DFT results

Task: estimate the PBE result for the In3 K1(110) surface in No. 225 (slab thickness = 5.4 Å).
Answer: work function φ 2.63 eV

Q: What does WC give for the Al2 Co1 Rh1(110) surface in No. 123 (slab thickness = 8.3 Å)?
A: The work function φ is 4.93 eV.

Q: What does vdW-DF-cx give for a freestanding sheet of S1 Sn1 Te1 in No. 156 (2 ML)?
A: The work function φ is 5.53 eV.

Q: What does LDA give for the point defect C$_\text{N}$ (1-fold site) in a sheet of Bi1 Mo1 N3 (C doping level: 16.7%) (remark: doubtful)?
A: The work function φ is 7.82 eV.

Q: What does r2SCAN+D4 give for the Ca1 Sr1(110) surface in No. 123 (slab thickness = 14.4 Å)?
A: The work function φ is 2.67 eV.

Task: estimate the PBEsol result for a (111)-oriented film of gold (Au) (approximately 12 Å thick).
Answer: work function φ 5.33 eV

Q: What does LDA give for the (111) surface of elemental barium (Ba) in No. 225 (slab thickness = 3.6 Å)?
A: The work function φ is 2.50 eV.
Measurements on Ba (Im-3m) find a work function of 2.5 eV (value at 0 K).

Q: What does r2SCAN+rVV10 give for the (110) surface of gadolinium dicarbide (GdC$_{2}$) in No. 139 (slab thickness = 7.8 Å) (remark: not the ground state)?
A: The work function φ is 2.62 eV.

Task: estimate the LDA result for the Bi3 Pt2 Sb1(0001) surface in No. 148 (slab thickness = 11.9 Å).
Answer: work function φ 4.25 eV

Task: estimate the LDA result for a (10-10)-oriented film of chromium(II) telluride (CrTe) (approx. thickness 10 Å, S instead of the outermost Te).
Answer: work function φ 4.73 eV

Task: estimate the PBEsol result for the Au5 Cu1 Sn6(10-10) surface in No. 164 (slab thickness = 7.5 Å).
Answer: work function φ 4.29 eV

Task: estimate the PBE result for the Al1 Cu3(001) surface in No. 59 (slab thickness = 4.6 Å).
Answer: work function φ 4.70 eV